Computed values

rhodium cluster (n = 3) on a bare ZrN(100) substrate, lowest total energy among the structures sampled, no cluster-surface reaction by RPBE (remark: the same calculation in r2SCAN+rVV10 missed its lab check; the program warned about an electronic state) => binding energy of one atom to the rest of the adsorbed cluster, relative to an isolated adatom (positive if bound) 0.37 eV